Computed values

When the reaction Ru(C2H5)Cp(CO)2* → Ru(C2H5)Cp(CO)* + CO* on Ru(0001) precovered with 3.8 NH per nm² (1.59 nm² cell) is calculated with harmonic transition-state theory on r2SCAN+rVV10//rev-vdW-DF2 (remark: the same calculation in rev-vdW-DF2 missed its lab check on clean surfaces' barriers; may be too fast, as any rise to the separated fragments isn't counted), the log10 of the rate constant of the forward reaction in s⁻¹ at 200 °C is 9.5, the log10 of the rate constant of the forward reaction in s⁻¹ at 300 °C is 10.2, the log10 of the rate constant of the forward reaction in s⁻¹ at 400 °C is 10.6 and the log10 of the reactive sticking coefficient at 300 °C, neglecting site blocking by the layer is 0.0. When Al(CH₃)Cl₂(a) → AlCl₂(a) + CH₃(a) on the molybdenum (111) surface is calculated with harmonic transition-state theory on RPBE//rev-vdW-DF2, the log10 of the rate constant of the forward reaction in s⁻¹ at 200 °C is 5.8, the log10 of the rate constant of the forward reaction in s⁻¹ at 300 °C is 7.0, the log10 of the rate constant of the forward reaction in s⁻¹ at 400 °C is 7.8, the log10 k$_b$ (s⁻¹ per site, unit coverages) at 300 °C is 7.9 and the log10 of the fraction of gas-phase collisions with the surface that lead to reaction at 300 °C is 0.0. When the decomposition of surface-bound SiF$_4$ to surface-bound SiF$_3$ and fluorine adatom on Ir(111) is calculated with harmonic transition-state theory on r2SCAN+rVV10//rev-vdW-DF2 (remark: the same calculation in rev-vdW-DF2 missed its lab check on barriers), the log10 of the rate constant of the forward reaction in s⁻¹ at 200 °C is 2.5, the log10 of the rate constant of the forward reaction in s⁻¹ at 300 °C is 4.1, the log10 of the rate constant of the forward reaction in s⁻¹ at 400 °C is 5.3, the log10 k$_b$ (s⁻¹ per site, unit coverages) at 300 °C is 7.8 and the log10 of the fraction of gas-phase collisions with the surface that lead to reaction at 300 °C is -8.0. We ran harmonic transition-state theory on rev-vdW-DF2 on CpAl(CH$_3$CH(CH$_2$)CH$_3$)(ads) → Al(CH$_3$CH(CH$_2$)CH$_3$)(ads) + Cp(ads) on the Al/Ir-terminated (110) surface of IrAl (remark: this method missed its lab check on barriers; the saddle is mainly another motion than the bond's breaking) and found that its log10 of the rate constant of the forward reaction in s⁻¹ at 200 °C is 5.5, its log10 of the rate constant of the forward reaction in s⁻¹ at 300 °C is 7.0, its log10 of the rate constant of the forward reaction in s⁻¹ at 400 °C is 8.0 and its log10 k$_b$ (s⁻¹ per site, unit coverages) at 300 °C is 6.8. We ran harmonic transition-state theory on r2SCAN+rVV10//rev-vdW-DF2 on the surface reaction CH$_3$NC(CH$_3$)NCH(ads) + O(ads) → CH$_3$NC(CH$_3$)NC(ads) + OH(ads) on Cu(111) (remark: the same calculation in rev-vdW-DF2 missed its lab check on barriers) and found that its log10 of the forward rate constant in s⁻¹ at 200 °C, per site at unit coverages is 3.0, its log10 of the forward rate constant in s⁻¹ at 300 °C, per site at unit coverages is 4.8, its log10 of the forward rate constant in s⁻¹ at 400 °C, per site at unit coverages is 6.0 and its log10 k$_b$ (s⁻¹ per site, unit coverages) at 300 °C is 0.9. When the reaction Ti(CH3CH(CH3)O)(NH)* → Ti(CH3CH(CH3)O)N* + H* on N/Ti-terminated TiN(100) is calculated with harmonic transition-state theory on r2SCAN+rVV10//rev-vdW-DF2 (remark: the same calculation in rev-vdW-DF2 missed its lab check on barriers; the barrier may be too low, as DFT didn't follow the whole path), the log10 of the rate constant of the forward reaction in s⁻¹ at 200 °C is 3.2, the log10 of the rate constant of the forward reaction in s⁻¹ at 300 °C is 4.8, the log10 of the rate constant of the forward reaction in s⁻¹ at 400 °C is 6.0 and the log10 k$_b$ (s⁻¹ per site, unit coverages) at 300 °C is 11.8. When cyclo[CCCH$_2$CHCHCHCH$_2$CH]* + O* → cyclo[CCCH$_2$CHCHCCH$_2$CH]* + OH* on Rh(111) is calculated with harmonic transition-state theory on optB88-vdW//rev-vdW-DF2 (remark: the same calculation in rev-vdW-DF2 missed its lab check on barriers), the log10 of the forward rate constant in s⁻¹ at 200 °C, per site at unit coverages is -1.4, the log10 of the forward rate constant in s⁻¹ at 300 °C, per site at unit coverages is 1.2, the log10 of the forward rate constant in s⁻¹ at 400 °C, per site at unit coverages is 3.0 and the log10 k$_b$ (s⁻¹ per site, unit coverages) at 300 °C is 3.4. We ran harmonic transition-state theory on rev-vdW-DF2 on CHOH(ads) → COH(ads) + H(ads) on Si-terminated C54-phase TiSi$_2$(111) (remark: this method missed its lab check on barriers) and found that its log10 of the rate constant of the forward reaction in s⁻¹ at 200 °C is 7.0, its log10 of the rate constant of the forward reaction in s⁻¹ at 300 °C is 8.1, its log10 of the rate constant of the forward reaction in s⁻¹ at 400 °C is 8.9 and its log10 k$_b$ (s⁻¹ per site, unit coverages) at 300 °C is 7.9.